Computed values

AgIn2Sb (Amm2, orthorhombic), keeping the In2AuSb lattice; HSE06; average Fermi velocity: 10.23 10⁵ m/s
Al2CaSb (P4/mmm, tetragonal); PBEsol (remark: doubtful); average Fermi velocity: 7.055 10⁵ m/s
CdSb2 (P-3m1, trigonal); PBEsol (remark: doubtful); average Fermi velocity: 8.404 10⁵ m/s
PuRh3 (Pm-3m), +3.6% biaxial strain in the (111) plane; r2SCAN; average Fermi velocity: 1.496 10⁵ m/s; ⟨σ∥⟩ (tension positive): 8.835 GPa
TlSb2 (P6/mmm), on the lattice of TlBi2; LDA (remark: doubtful); average Fermi velocity: 9.687 10⁵ m/s
tungsten carbide (WC) (P6_3/mmc, hexagonal); HSE06 (remark: doubtful); average Fermi velocity: 5.540 10⁵ m/s
AgCu (P4/mmm, tetragonal), uniaxial strain ε = -1% along [100]; r2SCAN (remark: doubtful); average Fermi velocity: 12.30 10⁵ m/s
Au2Ca (P6/mmm, hexagonal); LAK (remark: doubtful); average Fermi velocity: 9.293 10⁵ m/s
Ag2AuSn (P3m1, trigonal), keeping the Ag2CuSn lattice; PBEsol (remark: doubtful); average Fermi velocity: 9.733 10⁵ m/s
CGaMo2 (P-6m2, hexagonal), [1-100], [11-20] shear strain component = +2.25%; MS0; average Fermi velocity: 3.847 10⁵ m/s
uranium trialuminide (UAl3) (Pm-3m, cubic), uniaxial strain ε = +0.75% along [001]; LDA (remark: not the ground state; doubtful); average Fermi velocity: 1.924 10⁵ m/s
titanium diselenide (TiSe2) (R-3m, rhombohedral), (0001) plane strained biaxially by +0.8%; r2SCAN+rVV10; average Fermi velocity: 3.367 10⁵ m/s
ordered InAs0.5P0.5 (P4/mmm, tetragonal); rVV10 (remark: doubtful); average Fermi velocity: 6.337 10⁵ m/s
ScRhPtSn (I-4m2); LAK; average Fermi velocity: 3.591 10⁵ m/s
tin(II) selenide (SnSe) (Pm-3m, cubic); WC (remark: doubtful); average Fermi velocity: 7.628 10⁵ m/s
WCo2Ni (P4/mmm), +2.4% uniaxial strain along [001]; WC; average Fermi velocity: 2.373 10⁵ m/s
OsPdSc2 (P4/mmm, tetragonal); HSE06 (remark: doubtful); average Fermi velocity: 5.747 10⁵ m/s
LiNbPt2 (P4/mmm, tetragonal); BEEF-vdW (remark: doubtful); average Fermi velocity: 5.199 10⁵ m/s
DyKO2 (R-3m, rhombohedral); r2SCAN; average Fermi velocity: 0.584 10⁵ m/s; DOS spin polarization near EF: -100 %; max. atomic spin moment ms: 4.813 μ_B
LiPtSr2 (R3m, rhombohedral), keeping the Sr2PtZn lattice; rMS-RPBEl (remark: doubtful); average Fermi velocity: 4.415 10⁵ m/s
MgInSnPb (P4mm); BLYP (remark: doubtful); average Fermi velocity: 9.019 10⁵ m/s
HfTe (P6_3/mmc, hexagonal); MS2 (remark: doubtful); average Fermi velocity: 3.671 10⁵ m/s
Co2CuIn (P4/mmm); LDA (remark: doubtful); average Fermi velocity: 1.891 10⁵ m/s
3R-NbS2 (R3m); TASK; average Fermi velocity: 2.243 10⁵ m/s
indium bismuthide (InBi) (P4/mmm, tetragonal), under 1 GPa; r2SCAN (remark: doubtful); average Fermi velocity: 8.977 10⁵ m/s
L12 FePd3, under 5 GPa; r2SCAN-L (remark: doubtful); average Fermi velocity: 2.972 10⁵ m/s
Au2SbSn (P-6m2, hexagonal); HSE06 (remark: doubtful); average Fermi velocity: 9.739 10⁵ m/s
C2CoSc (Amm2, orthorhombic); vdW-DF-C09 (remark: doubtful); average Fermi velocity: 2.429 10⁵ m/s
Ni3Zn (I4/mmm, tetragonal); optB86b-vdW; average Fermi velocity: 1.942 10⁵ m/s; DOS spin polarization near EF: -55.29 %; max. atomic spin moment ms: 0.411 μ_B
L12 Cu3Pt, +2% (110) biaxial strain, out-of-plane dimension fixed; TM (remark: doubtful); average Fermi velocity: 5.161 10⁵ m/s
AuPTe (Cm); LDA; average Fermi velocity: 6.689 10⁵ m/s
alpha-magnesium metal, (0001) plane strained biaxially by +2%; r2SCAN; average Fermi velocity: 10.30 10⁵ m/s